DFT results

formula  symmetry  system  theory  remark  result
bare Ru(0001)  -  ordered monolayer of the carboxylic acid C13H23F3O2 (R-COOH → RCOO* + ½ H2, R = 12,12,12-trifluorododecyl), 3.97 molecules per nm², 1 per cell  optB88-vdW on rev-vdW-DF2 geometries  not checked against measurements; noisy by about 0.05 eV  substrate work function before coating 5.32 eV
interstitial Rh in amorphous Ta2N  -  relaxed from the largest voids, site-averaged  RPBE on r2SCAN geometries  the same calculation in r2SCAN missed its lab check; a learned potential made the glass; other atoms move most in some hops; single hops understate the barrier to diffusion  energy barrier of the most facile single hop 1.55 eV; solution energy at the saddle point of the lowest-barrier hop, relative to bulk Rh 0.86 eV
Ir(111) with a quarter monolayer of O adsorbed at fcc hollows in a (2×2) pattern  -  C atom (bonded to H and 2 C; one of 3 alike) of intact adsorbed pyridine, surface coverage 0.98 nm⁻²  RPBE ΔSCF on r2SCAN+rVV10 geometries  not checked against measurements; at best metastable, as a reacted form is lower  core-level C 1s binding-energy shift (relative to C bonded to H and 2 C in gaseous pyridine, 1.39 and 1.39 Å from its heavy neighbours, after adding the adsorbate-free surface's work function) -0.52 eV
R-stacked bilayer H-MoTe2 in the AbA BcB configuration  -  strain: -4% biaxial, stacking order: bottom → top, anions: uppercase  rev-vdW-DF2 with spin-orbit coupling  not checked against measurements  valence band maximum relative to the vacuum above (at 0.06 of the way from M to K) -4.735 eV; layer-projected weight of the valence band maximum (VBM) on layer 1 from the bottom 36 %; layer-projected weight of the valence band maximum (VBM) on layer 2 from the bottom 64 %; E_CBM at wave vector 0.61 × ΓK w.r.t. the vacuum above the top surface -4.080 eV; layer-projected weight of the conduction band minimum (CBM) on layer 1 from the bottom 56 %; layer-projected weight of the conduction band minimum (CBM) on layer 2 from the bottom 44 %
a-InGaZnO4  -  O atom (of a hydroxyl; neighbours In at 2.18 Å (which has 5 O), In at 2.23 Å (6 O), In at 2.52 Å (6 O); H at 0.970 Å; 0.97 Å from the defect) at interstitial H (charge +1; as a hydroxyl; nearest metals In at 2.6 Å, In at 2.6 Å, In at 2.8 Å, Ga at 3.3 Å and In at 3.3 Å), 1 eV broadening, energies calibrated against the measured ZnO peak  r2SCAN with half a core hole  not checked against measurements; a learned potential made the glass  O K-edge σ_abs at peak 1 of 4 1.51 Mb; peak absorption cross section at the oxygen K edge (2nd peak out of 4) 0.97 Mb; O K-edge NEXAFS cross section at the 3rd of 4 maxima 0.66 Mb; photoabsorption cross-section σ at O K-edge peak 4 of 4 0.59 Mb
CF2 on an a-SiO2 slab with a surface density of 4.1 F per nm²  -  coverage 0.69 per nm², reacted: its C on 1 O and 1 Si, inserted into a surface bond, and in the surface 1 Si-O bond opened  r2SCAN+rVV10  not checked against measurements; one small patch, and a learned potential made the glass; the surface is metastable, as it has a lower form; other products may be lower  energy of reactive adsorption from the gas phase, negative for exothermic adsorption -1.74 eV
Cl-terminated Si0.5Ge0.5(100)-(2×1) with one Cl per dimer atom  -  etch step (*Ge)2SiCl2 + HCl(g) → (*Ge)SiCl3 + *GeH (HCl breaking the Si-Ge back bond; once the site has reacted with 1 Cl2), Si site with initial bond lengths Si-Cl 2.03, 2.09 Å and Si-Ge 2.37, 2.43 Å, breaking the 2.37 Å bond, 1.22 nm² cell  HSE06-D3(BJ)//r2SCAN+rVV10 with a ωB97M-V cluster correction  not checked against measurements; includes the strain of a crowded layer; one random arrangement of the alloy; other bonds change too  reaction energy from separated reactants to product 0.11 eV
tetragonal GeSi3  P-4m2  palladium interstitial (Pd_i), ordered structure, atoms exchanged with the bulk elements  rev-vdW-DF2 with HSE06 band edges  a lower state may be missing; not checked against measurements  energy of defect formation with the Fermi level at the gap centre 0.84 eV; preferred defect charge q with the electron chemical potential at mid-gap 0.00 e
unsupported (001) nanosheet comprising 6 cationic layers of orthorhombic Pca21-HfO2  -  polar axis along c, under -3% biaxial strain, clean surfaces labeled by the as-cut polarization  r2SCAN on r2SCAN+rVV10 geometries  not checked against measurements  excess energy of the equally strained parent bulk over the zero-strain bulk monoclinic polymorph (P21/c) 176.8 meV per cation
the reaction cyclo[CCCH(O)CHCHCH]* → CHCHCHCCCHO* on Rh(211)  -  -  r2SCAN+rVV10//rev-vdW-DF2  the same calculation in rev-vdW-DF2 missed its lab check; the slab's lower magnetic state isn't used  forward activation barrier from the adsorbed reactant 0.97 eV
Σ = 9 (11 11 -1)_1/(-1-11)_2 asymmetrical tilt boundary about [1-10] in f.c.c. copper  -  -  r2SCAN  -  largest cavity radius, center to nearest nucleus 1.96 Å
gallium nitride  P6_3mc  ordered alloy formed by replacing 1 out of every 6 Ga atoms with In, wurtzite, charge-neutral Ga5InN6 supercell, space group P31m, (10-10)[-12-10] shear, other stress components relaxed  r2SCAN  not checked against measurements; earlier instabilities weren't tested  ideal shear strength (first maximum of the true stress) 17.7 GPa; critical engineering shear strain at the stress peak 28 %; relative change in ideal shear strength τ_max vs. the pure host -14.2 %
the second transition state in the aqueous cleavage of the Si-Si bond of SiH2(OH)-Si(SiH3)(GeH3)2 (a cluster model of SiGe) by F⁻  -  3 further explicit waters, etchant at 1 mol/L, associative path; at this point: Si-Si breaks  B3LYP-D4/C-PCM  -  distance between the central Si and the leaving Si 2.705 Å; unsigned wavenumber of the imaginary mode 91 cm^-1
Si(CH3)(OH) on Mo(110)  -  -  r2SCAN+rVV10//rev-vdW-DF2  the same calculation in rev-vdW-DF2 missed its lab check  ΔE_form (ref. CH4(g), SiH4(g), H2O(g), H2(g)) -2.21 eV
silicon  -  carbon-hydrogen pair (C_Si–H_i), defect charge -1, point group C3v  RPBE at r2SCAN's lattice  -  bond length r(C–H) at the defect centre (64-site cell, one-point Brillouin-zone sampling) 1.145 Å
a-SiBCN (8 at.% H, Si28B24N54C8H10 supercell)  -  reaction B-N + H2 → B-H + H-N of one molecule with one B-N bond, min. found across such bonds  PBE0-D3(BJ) on r2SCAN+rVV10 geometries  barely checked against measurements; the glass is a bond-switching model; this glass's gap and easiest reactions may be those of defects; probably about 0.2 eV too low, to judge by coupled cluster on molecules  ΔE‡ (relative to the separated gas molecule and glass) 0.63 eV
zinc selenide  -  arsenic interstitial (As_i)  G0W0@r2SCAN + r2SCAN relaxation energies  a lower state may be missing; the guest may have taken a host atom's site; a charge may not be stable; an unsure finite-size correction; the host's gap may be too narrow; not converged with the cell's size; not checked against measurements  ε(3+/2+) − Ev 0.54 eV
gaseous Ir(chd)⁺  -  cation of: (1,3-cyclohexadiene)iridium  ωB97M-V//ωB97X-D3(BJ)  -  spin degeneracy of the electronic ground state 1
atomic I adlayer on Si-terminated C54-TiSi2(111)  -  periodic surface cell of 1.36 square nanometres  rev-vdW-DF2  not checked against measurements; the surface itself rearranges  mean formation energy per adsorbate at 6.6 per nm², against I2(g) -1.21 eV; mean formation energy per adsorbate at 7.3 per nm², against I2(g) -1.14 eV
a-Si3N4 with an areal density of 4.3 per nm² for NH2 and 4.3 per nm² for NH  -  reaction Ru(chd)(CO)3 → Ru(chd)(CO)2* + CO (Ru(chd)(CO)3 = tricarbonyl(1,3-cyclohexadiene)ruthenium) at a full inhibitor layer of acetylacetone (enol) (bound by Hacac + NH2* → C5H7O2* + NH3; 3.4 per nm²), less one molecule per cell,, 1.16 nm² periodic slab model  HSE06-D3(BJ)//r2SCAN+rVV10  not checked against measurements; its edge-sharing tetrahedra may be unusually reactive; one patch of a glass that a learned potential made; the slab has a lower form  adsorbed-product state energy with respect to the isolated reactants 1.76 eV; reaction energy from the separated reactants to the separated products 1.56 eV
antipolar orthorhombic (Pbca) Hf0.5Zr0.5O2 with Ti on 3.12% of the cation sites  -  stress-free, one quasi-random Zr16Hf15TiO64 cell  r2SCAN+rVV10  -  average effective coordination number of Ti 6.4; d_mean(Ti), bond length 2.043 Å; average effective coordination number of Hf 6.9; d_mean(Hf), bond length 2.135 Å; average effective coordination number of Zr 6.8; d_mean(Zr), bond length 2.147 Å
vacancy-compensated Al-doped Hf0.5Zr0.5O2 (monoclinic, P21/c) with 6.25% Al on cation sites and 1.56% vacancies on O sites  -  epitaxial constraint: polar phase (001), biaxial strain +3%, orientation of lowest energy for this phase, 1 SQS, Hf15Zr15Al2O63  PBEsol  not checked against measurements  orientationally averaged static dielectric constant, clamped cell 19.2; out-of-plane static dielectric constant at constant strain, long and twofold axes lying in the film plane 21.1; mean electronic dielectric constant 4.98; lowest principal static dielectric constant at constant strain 16.5; intermediate principal static κ at fixed strain 19.6; largest principal static dielectric constant at fixed strain 21.4
bare α-Al2O3(0001)  -  surface Al atom (bonded to 3 O, and to F of the adsorbate; 0.2 Å above the adsorbate-free surface's top heavy atom) beside intact adsorbed SF6, coverage 0.73 per nm²  PBEsol ΔSCF on r2SCAN+rVV10 geometries  its lab check passed, but had no case like this; its calibration, in a metal, may not carry over  aluminum 2p3/2 ionisation energy referred to the adsorbate-free surface's vacuum level after calibration against a single measured line 78.91 eV
oxidative addition IrCl3(g) + H2(g) → IrH2Cl3(g)  -  -  ωB97X-D3(BJ)  -  transition-state entropy at 298 K and 1 bar (relative to the separated reactants, triplet path, step 2 of 2) -107.5 J/(mol K); zero-point contribution to the transition-state enthalpy (relative to the separated reactants, triplet path, step 2 of 2) 11.3 kJ/mol